formula, space group, case, theory, result, measured
Cu2SnTe3, "Cm, #8", "silicon substituting for copper, 1/10 substitution", r2SCAN, a 7.671 Å; b lattice parameter 13.14 Å; cell parameter along the c axis 4.324 Å; mean dopant-site bond length (CN = 4) 2.573 Å; volumetric strain based on volume per atom 1.868 %, -
Ba2Ta2O7, "C2/m, #12", -, HSE06, a 7.929 Å; b lattice parameter 10.59 Å; cell parameter along the c axis 5.510 Å; theoretical density 5.492 g/cm3; mean NN distance 1.992 Å; conventional unit cell angle β 102.0 °, -
Ti2NbCo3, "C2/c, #15", "vanadium substituting for niobium, 1/4 substitution", PBEsol, a 7.639 Å; b lattice parameter 11.63 Å; cell parameter along the c axis 4.029 Å; mean dopant-site bond length (CN = 12) 2.644 Å; volumetric strain based on volume per atom -1.457 %, -
ErCo2Si2, "I4/mmm, #139", "aluminum substituting for silicon, 25% Al doping", PBEsol, a 3.869 Å; cell parameter along the c axis 9.702 Å; mean dopant-site bond length (CN = 5) 2.366 Å; volumetric strain based on volume per atom 3.081 %, -
Cd2HgSeTe2, P3m1, -, r2SCAN, a 4.544 Å; cell parameter along the c axis 22.25 Å, -
CaLa4Se5, I4/m, "Cl substituting for Se (next to 1 Ca and 5 La), 1 in 15", r2SCAN, a 9.583 Å; cell parameter along the c axis 6.064 Å; mean dopant-site bond length (CN = 6) 3.062 Å; volumetric strain based on volume per atom -0.660 %, -
ordered Hf0.5Ti0.5NbO4, "Cmm2, #35", -, r2SCAN, a 6.734 Å; b lattice parameter 6.760 Å; cell parameter along the c axis 6.203 Å, -
HfNb2Cr2N5, "R3m, #160", "iron substituting for chromium (site 1 of 2), 1/8 substitution", r2SCAN, a 3.079 Å; cell parameter along the c axis 37.67 Å; mean dopant-site bond length (CN = 6) 2.197 Å; volumetric strain based on volume per atom 0.811 %, -
kyanite (Al2SiO5), "P-1, #2", "bismuth substituting for silicon (site 1 of 2), 1/4 substitution", HSE06, a 5.628 Å; b lattice parameter 7.266 Å; cell parameter along the c axis 8.029 Å; mean dopant-site bond length (CN = 4) 2.034 Å; volumetric strain based on volume per atom 5.971 %, -
CoGe, "Pnma, #62", -, r2SCAN, a 5.356 Å; b lattice parameter 3.142 Å; cell parameter along the c axis 6.097 Å; theoretical density 8.517 g/cm3; mean NN distance 2.324 Å; smallest interatomic separation 2.324 Å, "CoGe (Ni3Sn4 type, C2/m): density 8.24 g/cm³ (pycnometric)"
LaMnRuP2, I-4m2, -, PBEsol, a 3.994 Å; cell parameter along the c axis 10.13 Å; theoretical density 7.337 g/cm3; mean NN distance 2.452 Å; smallest interatomic separation 2.272 Å, -
Ti5Co4Pd, "P4/mmm, #123", -, PBEsol, a 2.889 Å; cell parameter along the c axis 15.77 Å, -